Formula	Case	Functional	Remark	Deformation energy of the substrate [eV]	Adsorbate deformation energy [eV]	Interaction energy of the deformed adsorbate and surface [eV]	Nonlocal dispersion contribution to the adsorption energy [eV]
tBuCOOH adsorbed on dried amorphous SiO2, with strained, exposed Si and 1.4 free OH per nm²	coverage 0.69 per nm², intact	r2SCAN+rVV10	one small patch, and a learned potential made the glass; the surface is metastable, as it has a lower form; at best metastable, as a reacted form is lower in r2SCAN+rVV10	1.24	0.47	-3.47	-0.34